Calculated properties

| crystal | system | theory | remark | result |
|---|---|---|---|---|
| interface of In₀.₄₃₇₅Al₀.₀₆₂₅Ga₀.₅P with Ge, (110) orientation, at the in-plane lattice constant of Ge | - | HSE06 with spin–orbit coupling | - | hole barrier from the first layer into the second layer -1.027 eV; calculated bandgap of the first layer 2.050 eV; calculated bandgap of the second layer 0.716 eV |
| Ga(001) on a cubic C(111) substrate | - | r²SCAN+rVV10 | - | minimum distance across the interface d_min 2.01 Å |
| Sb_Si at the Er₃Si₅(0001)/Si(111) interface | sheet concentration of 1.3×10¹⁴ atoms/cm² | HSE06 | a lone dopant may differ; an idealized interface; the same calculation in r2SCAN failed its lab check | interfacial segregation energy (Si bulk reference) -0.87 eV; segregation energy from bulk Er₃Si₅ 0.46 eV; partition energy in Er₃Si₅ relative to Si -1.33 eV |
| film of crystalline TaTiC₂ on amorphous Al₂O₃ | - | r²SCAN with HSE06 band edges | a learned potential made the glass; doubtful | barrier height Φ_Bp 4.289 eV |